Calculated properties

formula & system & method & remark & q_Bader of the reacting Si atom at the transition state [e] & q_Bader of the reacting O atom at the transition state [e] & q_Bader of the reacting N atom at the transition state [e] & q_Bader of the reacting H atom at the transition state [e] \\
\hline
a-SiO2 surface covered with fluorine at 4.1 atoms/nm² & reaction aniline → NHPh* + H* (by N-H scission, opening one of the surface's Si-O bonds), in-plane cell area 1.45 nm² & r²SCAN+rVV10 & one patch of a glass that a learned potential made; the slab has a lower form & 3.31 & -1.57 & -1.46 & 0.56 \\